Crystal	System	Theory	ω_harm (lowest mode of the band) [1/cm]	Maximum harmonic wavenumber among the band's modes [1/cm]
H-terminated Si(110) (one H per surface Si atom)	band of the bend of SiH bonded to three Si (10 modes per cell) at the reacting site before the step Si-H* + MoO2Cl2 → Si-MoO2Cl* + HCl, simulation cell of 1.3 nm²	r2SCAN+rVV10	608	647